Calculated properties

* Co<sub>2</sub>PtS<sub>4</sub> in Fd-3m, no. 227, calculated at 600 K: r2SCAN meta-GGA (remark: metallic, and in good metals electrons carry most of the heat; the lattice part leaves out scattering by electrons, so may be too high) phonon thermal conductivity (κ<sub>ph</sub>) 5.9 W/m-K, phonon thermal conductivity of the isotopically pure crystal 6.0 W/m-K, polycrystalline lattice thermal conductivity (100 nm grain size) 4.0 W/m-K, lattice component of thermal diffusivity 2.3 mm²/s, volumetric heat capacity at constant volume 2.61 MJ/(m³ K), heat-capacity-weighted anharmonic linewidth-to-frequency ratio in percent 1.5
* Sr6YMn(BO3)6 in P-1, at 300 K: r2SCAN+U κ<sub>L</sub> along a 1.9 W/m-K, lattice thermal conductivity along the b axis 1.9 W/m-K, κ<sub>lat</sub> (c axis) 1.8 W/m-K
* La<sub>4</sub>Zr<sub>3</sub>O<sub>12</sub> in P-1, no. 2, calculated at 300 K: r2SCAN meta-GGA κ<sub>L</sub> along a 4.7 W/m-K, lattice thermal conductivity along the b axis 4.7 W/m-K, κ<sub>lat</sub> (c axis) 3.9 W/m-K
* type-II clathrate elemental silicon, calculated at 300 K: r2SCAN meta-GGA phonon thermal conductivity (κ<sub>ph</sub>) 61 W/m-K, phonon thermal conductivity of the isotopically pure crystal 63 W/m-K, polycrystalline lattice thermal conductivity (100 nm grain size) 11 W/m-K, lattice component of thermal diffusivity 43 mm²/s, volumetric heat capacity at constant volume 1.43 MJ/(m³ K), heat-capacity-weighted anharmonic linewidth-to-frequency ratio in percent 0.23 [expt.: Si (cubic, Fd-3m): thermal conductivity 149 W/(m K) (single crystal)]